Simulation summary

In₄GaAlP₆ (No. 156) by DD-RSH-CAM => computed maximum gap around the Fermi energy 1.550 eV, computed HOMO-LUMO gap 1.550 eV
cooperite (PtS), Sc(Pt), site fraction 1/16 by DFT-r2SCAN => computed maximum gap around the Fermi energy 0.723 eV, computed HOMO-LUMO gap 0.000 eV [measured: PtS (tetragonal, B17, P42/mmc): band gap 0.64 eV (polycrystal, thermal gap, p-type)]
Cd₂HgSe₃ (No. 146) by DFT-HSE06 => computed maximum gap around the Fermi energy 0.923 eV, computed HOMO-LUMO gap 0.923 eV
Sb₂Se₂Te (No. 166), Pt(Sb), site fraction 1/26 by PBE0 (remark: doubtful) => computed maximum gap around the Fermi energy 0.934 eV, computed HOMO-LUMO gap 0.934 eV